Simulation summary

PBEsol at r²SCAN's lattice predicts that a native nitrogen interstitial in aluminum nitride (AlN) (Cs-symmetric defect, net charge +3) has a length of the defect's N-N bond of 1.145 angstrom.

PBEsol at r²SCAN's lattice gives the nitrogen-nitrogen pair (N$_{O}$–N$_{O}$) in ferroelectric orthorhombic hafnium oxide (net charge +4, oxygen site of coordination number 4, defect symmetry C1) a length of the defect's N-N bond of 1.135 angstrom.

r²SCAN+rVV10 gives an N atom (bonded to N, and to 3 Co of the surface) of intact adsorbed N2O on adsorbate-free Co(0001) (1.19 nm⁻² coverage) (remark: at best metastable, as a reacted form is lower) a nitrogen–nitrogen bond length of 1.30 angstrom, a shortest adsorbate–surface N–Co distance of 1.87 angstrom, a maximum N–Co bond distance to the substrate of 2.00 angstrom and a perpendicular height above the outermost heavy atom of the adsorbate-free substrate of 1.3 angstrom.

RPBE at r²SCAN's lattice gives the boron-nitrogen pair (B$_{Ga}$–N$_{i}$) in gallium nitride (GaN) (Cs-symmetric defect, net charge 0) a length of the defect's N-N bond of 1.366 angstrom and a shortest B–N bond length at the defect of 1.501 angstrom.